Computed values

potassium monouranate (K2UO4) in Pbam, No. 55 | r2SCAN | mass density: 5.20 g/cm³ | ΔE vs. competing phases: 12 meV atom⁻¹ | cohesive energy: 5.49 eV atom⁻¹
Li4TcO5 in I4/m, No. 87 | HSE06 | mass density: 3.98 g/cm³
RbAlSi2O6 in Cc, No. 9 | r2SCAN | mass density: 3.01 g/cm³ | ΔE vs. competing phases: 41 meV atom⁻¹ | cohesive energy: 6.07 eV atom⁻¹
LaTcN2 in P4/mmm, No. 123 | PBE | mass density: 7.79 g/cm³ | ΔE vs. competing phases: -160 meV atom⁻¹ | cohesive energy: 6.30 eV atom⁻¹ | total DOS at the Fermi energy: 0.40 per eV per atom